Formula & Symmetry & Method & Result \\
\hline
LaCo$_{2}$Al$_{2}$ & I4/mmm & DFT (r2SCAN) & net magnetic moment μ 0.00 μB/atom \\
Mn2VO6 & P42/mnm & B3LYP & maximum atomic magnetic moment μ$_{max}$ 2.53 μB; net magnetization 0.00 T; FM stabilisation energy against the most favourable competing order -2 meV per magnetic atom \\